Calculated properties

Crystal	Space group	Case	lab value	Functional	Result
Bi₄Sb₂Te₉	C2/m, #12	-	-	PBE+D3(BJ)	energy of formation -0.19 eV/atom
B20 manganese silicide(001) surface	-	6.7 Å slab	bulk MnSi (P213): band gap = 0 eV (a metal, no gap)	r2SCAN	calculated band gap 0.00 eV